Computed values

| Crystal | Case | Method | Remark | Result |
|---|---|---|---|---|
| a-InGaZnO (In:Ga:Zn = 1:3:6) | O atom (bonded to 2 Ga and 1 Zn; 3.00 Å from the defect) at an O vacancy (charge 0; the missing O was bonded to 1 In, 2 Ga and 1 Zn; nearest metals Ga at 1.7 Å, Ga at 1.7 Å, Zn at 1.8 Å, In at 2.7 Å and Ga at 3.2 Å) | r²SCAN | such values missed their lab check; a learned potential made the glass | ¹⁷O C_Q 4.97 MHz; asymmetry η_Q of the quadrupole coupling tensor 0.26 |
| non-crystalline InGaZnO4 formed by cooling at 3 kelvin per picosecond | O atom (bonded to 4 In; to 4 In and 1 Zn without the defect; 2.63 Å from the defect) at an O vacancy holding two H (charge 0; as two H on metals; the missing O was bonded to 2 In and 1 Ga; nearest metals Ga at 1.9 Å, In at 2.0 Å, In at 2.5 Å, Zn at 3.1 Å and Ga at 3.4 Å) | HSE06 on r2SCAN geometries | such values missed their lab check; a learned potential made the glass | ¹⁷O C_Q 3.16 MHz |
| a-InGaZnO (In:Ga:Zn = 4:2:3) | O atom (bonded to 1 In, 2 Ga and 1 Zn; 3.41 Å from the defect) at an O vacancy (charge +2; the missing O was bonded to 3 In; nearest metals In at 2.3 Å, In at 2.4 Å, In at 2.7 Å, Ga at 3.0 Å and Zn at 3.1 Å) | LAK on r2SCAN geometries | such values missed their lab check; a learned potential made the glass; includes a lasting rearrangement of the glass | ¹⁷O C_Q -1.30 MHz |
| amorphous In2O3 | O atom (bonded to 4 In; 2.84 Å from the defect) at an O vacancy holding one H (charge +1; as H on metal; the missing O was bonded to 4 In; nearest metals In at 2.0 Å, In at 2.5 Å, In at 2.6 Å, In at 3.0 Å and In at 3.7 Å) | r²SCAN | such values missed their lab check; a learned potential made the glass | ¹⁷O C_Q 2.37 MHz; asymmetry η_Q of the quadrupole coupling tensor 0.63 |